[DFT-r2SCAN] monoclinic hafnia [P21/c, #14], S_O, O site type: 3 × Hf at mean 2.08 Å, spin polarization 0 μB at q = +6 and 1 μB at q = +5, metastable minimum used for q = +5 (remark: it has rearranged away from the named sites; the same atoms are lower as another defect; one charge is never the lowest (negative U); an unsure charge correction; the carrier changes its orbital on the way; such barriers missed their lab check, and real ones can be far lower): Marcus activation energy for electron capture by the defect in charge state +6 = 0.05 eV